Compound	Space group	Case	Method	Redness minus yellowness (a* − b*)
Mg2NiCuSnSb	R3m	-	r2SCAN+rVV10	34
CaY$_{3}$Sc$_{4}$Te$_{8}$	R$\bar{3}$m	-	DFT (r2SCAN)	49
CuIn$_{8}$O$_{8}$	Fm$\bar{3}$m	-	DFT (r2SCAN)	-1.0
CaNd6Sc7Te14	R-3	wavelength: 633, thickness: 10	DFT (r2SCAN)	34
Pt3AuIn7Sn	R3m	-	r2SCAN+rVV10	9.0
La$_{2}$AcPo$_{3}$	Immm	-	DFT (r2SCAN)	27
ScInO	R$\bar{3}$m	-	DFT (r2SCAN)	8.0